{"compound": "tetragonal germania", "system": "substitutional Tc on the Ge site, charge 0, spin 3/2, about D2h symmetry, nucleus: Tc with 6 O at 1.97 to 1.98 Å, part of the defect and with the most spin", "method": "r2SCAN on HSE06 geometries", "remark": "transition-metal guests' couplings missed their lab check; the orbital term is left out, and may be large", "a_iso for technetium-99 [MHz]": -324, "technetium-99 anisotropic hyperfine coupling b (A∥ = a + 2b) [MHz]": -4.87}